Simulation summary

With DD-PBE0 on HSE06 geometries, we obtain for Sc on Hf's site next to a vacancy of O in monoclinic HfO2 (P21/c) (charge 0, spin 1/2, on the O site with 3 Hf at a mean 2.08 Å, about C1 symmetry, nucleus: O with 3 Hf at 2.10 to 2.26 Å and 1 Sc at 2.23 Å, 4.43 Å from the atom with the most spin) a ¹⁷O isotropic hyperfine coupling constant of -11.3 MHz, an A_dip(¹⁷O) (A∥ = A_iso + 2A_dip) of -3.82 MHz, a C_Q(¹⁷O) of 1.08 MHz and a local spin population from Voronoi analysis of 0.055 electrons.